When an ordered monolayer of the carboxylic acid C13H23F3O2 (R-COOH → RCOO* + ½ H2, R = 12,12,12-trifluorododecyl) on clean Cu(111) (3.04 molecules per nm², 1 per cell) is calculated with BEEF-vdW on rev-vdW-DF2 geometries (remark: this kind of calculation missed its lab check; such changes were mostly too negative), the change in work function on coating is -0.10 eV.
We ran optB88-vdW on rev-vdW-DF2 geometries on an ordered monolayer of the thiol C12H26S (R-SH → RS* + H*, R = dodecyl, H* on a surface anion) on bare m-HfO<sub>2</sub>(001) surface (3.79 molecules per nm², 1 per cell) (remark: this kind of calculation missed its lab check; such changes were mostly too negative) and found that its change in work function on coating (the step in the vacuum level, with no band bending) is -1.23 eV.
When an ordered monolayer of the carboxylic acid C11H5F17O2 (R-COOH → RCOO* + ½ H2, R = 1H,1H,2H,2H-perfluorodecyl) on clean W(110) (2.36 molecules per nm², 1 per cell) is calculated with optB88-vdW on rev-vdW-DF2 geometries (remark: this kind of calculation missed its lab check; such changes were mostly too negative; noisy by about 0.05 eV), the change in work function on coating is -1.35 eV.
When an ordered monolayer of the carboxylic acid C13H26O2 (R-COOH → RCOO* + H*, R = dodecyl, H* on a surface anion) on unfunctionalized Cu<sub>2</sub>O(111) (4.84 molecules per nm², 3 per cell) is calculated with BEEF-vdW on rev-vdW-DF2 geometries (remark: this kind of calculation missed its lab check; such changes were mostly too negative; a non-stoichiometric surface may be more stable; not every molecule is bonded to the surface; protons moved, so the layer isn't quite the equation's product; includes a rearrangement of the surface), the change in work function on coating (the step in the vacuum level, with no band bending) is -1.40 eV.
We ran rev-vdW-DF2 on an ordered monolayer of the thiol C12H23F3S (R-SH → RS* + H*, R = 12,12,12-trifluorododecyl, H* on a surface anion) on pristine α-Al<sub>2</sub>O<sub>3</sub>(0001) (3.83 molecules per nm², 3 per cell) (remark: this kind of calculation missed its lab check; such changes were mostly too negative; includes a rearrangement of the surface; a surface atom has sunk, which raises the work function, and another form may be as low) and found that its change in work function on coating (the step in the vacuum level, with no band bending) is 3.33 eV.
We ran rev-vdW-DF2 on an ordered monolayer of the phosphonic acid C12H24F3O3P (R-PO(OH)2 → RPO3H* + ½ H2, R = 12,12,12-trifluorododecyl) on clean Mo(110) (3.58 molecules per nm², 1 per cell) (remark: this kind of calculation missed its lab check; such changes were mostly too negative) and found that its change in work function on coating is -0.88 eV.
We ran rev-vdW-DF2 on an ordered monolayer of the carboxylic acid C12H24O2 (R-COOH → RCOO* + ½ H2, R = undecyl) on clean Co(0001) (3.81 molecules per nm², 1 per cell) (remark: this kind of calculation missed its lab check; such changes were mostly too negative) and found that its change in work function on coating is -1.31 eV.
When an ordered monolayer of the alkyne C6H10 (R-C≡CH → RCC* + ½ H2, R = butyl) on clean Ru(0001) (4.54 molecules per nm², 2 per cell) is calculated with r²SCAN+rVV10 on rev-vdW-DF2 geometries (remark: this kind of calculation missed its lab check; such changes were mostly too negative), the change in work function on coating is -1.40 eV.